Task: estimate the SCAN+rVV10 result for TeSe$_3$O$_8$ in Pm.
Answer: reciprocal of the direction-averaged inverse hole effective mass 1.837 m_0

Task: estimate the mBEEF result for K$_2$CdO$_2$ in I4/mmm (remark: doubtful).
Answer: reciprocal of the direction-averaged inverse hole effective mass 2.938 m_0

Q: What does PBEsol give for AgGa2PSe2 in I-4m2 (remark: doubtful: the gap is so narrow that the bands may be inverted)?
A: The reciprocal of the direction-averaged inverse hole effective mass is 0.102 m_0.

Q: What does vdW-DF-cx give for Zn5STe4 in I-4m2?
A: The reciprocal of the direction-averaged inverse hole effective mass is 0.218 m_0.

Task: estimate the LDA result for CaBiSe$_3$ in C2/m (remark: doubtful).
Answer: reciprocal of the direction-averaged inverse hole effective mass 0.514 m_0

Q: What does r2SCAN give for ScGaF$_6$ in Fm$\bar{3}$m (remark: doubtful)?
A: The reciprocal of the direction-averaged inverse hole effective mass is 3.066 m_0.

Q: What does mTASK give for LaSc2LuO6 in P3m1?
A: The reciprocal of the direction-averaged inverse hole effective mass is 1.629 m_0.

Task: estimate the HSE06 result for CsIrO$_2$ in P$\bar{3}$m1 (remark: doubtful).
Answer: reciprocal of the direction-averaged inverse hole effective mass 2.264 m_0

Task: estimate the r²SCAN+D3(BJ) result for MgCu$_2$SiS$_4$ in I$\bar{4}$2m.
Answer: reciprocal of the direction-averaged inverse hole effective mass 0.745 m_0

Task: estimate the LAK result for TiRhAs in F$\bar{4}$3m.
Answer: reciprocal of the direction-averaged inverse hole effective mass 0.531 m_0

Task: estimate the r2SCAN result for In$_2$PbCl$_6$ in R3.
Answer: reciprocal of the direction-averaged inverse hole effective mass 2.310 m_0

Q: What does rVV10 give for HfSn$_2$S$_5$Se in P3m1?
A: The reciprocal of the direction-averaged inverse hole effective mass is 0.318 m_0, the G$_H$ is 21.76 GPa, the VRH-averaged elastic modulus E is 54.58 GPa, the elastic modulus C$_{11}$ is 118.6 GPa and the elastic modulus C$_{12}$ is 30.87 GPa.

Q: What does r2SCAN give for CsAgSnCl$_6$ in P312 (remark: doubtful)?
A: The reciprocal of the direction-averaged inverse hole effective mass is 5.987 m_0.

Q: What does PBEsol give for ordered Hg$_{0.25}$Mg$_{0.75}$S in P$\bar{4}$m2?
A: The reciprocal of the direction-averaged inverse hole effective mass is 0.628 m_0, the G$_H$ is 17.31 GPa, the VRH-averaged elastic modulus E is 47.28 GPa, the elastic modulus C$_{11}$ is 89.33 GPa and the elastic modulus C$_{12}$ is 37.40 GPa.

Task: estimate the vdW-DF-cx result for Tl$_2$GeSeTe in P2$_1$/m.
Answer: reciprocal of the direction-averaged inverse hole effective mass 0.517 m_0

Task: estimate the HSE06+D3(BJ) result for AlGaTe3 in P21/m (remark: doubtful).
Answer: reciprocal of the direction-averaged inverse hole effective mass 0.424 m_0